First-principles data

the gas-phase abstraction AlH(CH3)2 + OH → AlH(CH2)(CH3) + H2O
functional: PBE0-D3(BJ)//ωB97X-D3(BJ)
remark: the same calculation in ωB97M-V missed its lab check on activation energies; the saddle lies below the separated products
enthalpic barrier at 298 K from infinitely separated reactants along the doublet reaction path: -113.5 kJ mol⁻¹

gas-phase reaction Si(CH3)3(N(CH3)2) + Si(NH2)(OSiH3)3 → Si(CH3)3(NHSi(OSiH3)3) + HN(CH3)2, second reactant: a molecular model of an amino group on oxide; surface modeled: silicon oxynitride
functional: ωB97M-V//ωB97X-D3(BJ)
remark: not checked against measurements
singlet TS enthalpy relative to isolated reactants (T = 298 K): 97.1 kJ mol⁻¹

gas-phase reaction SiEt(OMe)3 → SiH(OMe)3 + C2H4
functional: ωB97M-V//PBE0-D3(BJ)
remark: not checked against measurements
single-step barrier height in enthalpy at 298 K: 345.9 kJ mol⁻¹
Gibbs free energy of activation at 298 K and 1 bar (one step): 354 kJ mol⁻¹
Gibbs free energy of activation at 500 K and 1 bar (one step): 357 kJ mol⁻¹
Gibbs free energy of activation at 700 K and 1 bar (one step): 360 kJ mol⁻¹

gas-phase reaction ZnH(OiPr) → Zn + iPrOH
functional: PBE0-D3(BJ)
remark: not checked against measurements
single-step barrier height in enthalpy at 298 K: 255.7 kJ mol⁻¹
entropy change from reactants to transition state at 298 K and 1 bar, one step: 16 J/(mol K)